Calculated properties

monoclinic titanium trisulfide (001)/cubic scandium oxide (110) heterointerface / r²SCAN+rVV10 with HSE06 band edges / barrier height for holes going from TiS3 to Sc2O3 0.493 eV / barrier height for electrons going from Sc2O3 to TiS3 -4.11 eV
cubic scandium monosulfide (100) on orthorhombic copper zinc silicon sulfide (010) / r²SCAN+rVV10 (remark: this method failed a lab check: work of separation) / work per unit area to separate the interface into two free surfaces 0.541 J m-2
Fm-3m Ag(111) on R-3m RbNdSe2(0001) / r²SCAN+rVV10 with HSE06 band edges (remark: this method failed a lab check: a barrier's change between two metals on one substrate; 4f levels left out) / Schottky barrier Φn 2.44 eV / Schottky barrier Φp 0.0708 eV
rhombohedral RbNdO2(10-14)/cubic silicon(110) heterointerface / r²SCAN+rVV10 with HSE06 band edges (remark: 4f levels left out) / barrier height for holes going from RbNdO2 to Si -1.66 eV / barrier height for electrons going from Si to RbNdO2 2.01 eV
CaF2-type nickel disilicide (111) on top of monoclinic niobium pentoxide (111) / r²SCAN+rVV10 with HSE06 band edges (remark: this method failed a lab check: a barrier's change between two metals on one substrate) / Schottky barrier Φn 0.276 eV / Schottky barrier Φp 3.83 eV
zirconium silicon selenide–ML platinum diselenide interface / r²SCAN+rVV10 with HSE06 band edges (remark: this method failed a lab check: a barrier's change between two contacts, against spectra) / Schottky barrier Φn 0.921 eV / Schottky barrier Φp 0.821 eV
Zn2Y2Te (space group P-6m2) / DFT-r2SCAN / energy released on reaction with solid magnesium 0.08 eV per Mg atom / first-step mass gain due to Mg uptake 5.2 %
bixbyite gadolinium oxide (110)/vacancy-ordered double perovskite cesium zirconium chloride (110) heterointerface / r²SCAN+rVV10 with HSE06 band edges (remark: 4f levels left out) / barrier height for holes going from Gd2O3 to Cs2ZrCl6 1.91 eV / barrier height for electrons going from Cs2ZrCl6 to Gd2O3 2.38 eV
tetragonal titanium hydride (101) on orthorhombic Bi2TeO6(110) / r²SCAN+rVV10 (remark: this method failed a lab check: work of separation) / work per unit area to separate the interface into two free surfaces 2.20 J m-2
MgCu2-type ScNi2(110) on cubic cadmium telluride (110) / r²SCAN+rVV10 (remark: this method failed a lab check: work of separation) / work per unit area to separate the interface into two free surfaces 1.97 J m-2
tetragonal tungsten disilicide (001) on cubic manganese(II) oxide (100) / r²SCAN+rVV10 / minimum interfacial distance 1.81 Å / interface dipole 2.81 eV
face-centered cubic platinum(110) on tetragonal silver aluminum sulfide (101) / r²SCAN+rVV10 (remark: this method failed a lab check: work of separation) / work per unit area to separate the interface into two free surfaces 2.07 J m-2